harmonic transition-state theory on r2SCAN+rVV10//rev-vdW-DF2 run on the reaction HCOOH* → HCO* + OH* on Ir(111) precovered with 7.8 Cl per nm², 1.03 nm² cell (remark: the same calculation in rev-vdW-DF2 missed its lab check on clean surfaces' barriers; the layer rearranges into a higher form than its reference, and a lower one may exist; the search may have missed a lower arrangement of the layer) finished: 200 °C forward rate constant, log10(k/s⁻¹) = 0.2, 300 °C forward rate constant, log10(k/s⁻¹) = 1.9, 400 °C forward rate constant, log10(k/s⁻¹) = 3.2, log10 of the reverse rate coefficient in s⁻¹ per surface site at 300 °C, for unit coverages of the reacting species = 8.2, log₁₀ of the reaction probability per gas-surface collision at 300 °C, without blocking by the layer = -10.8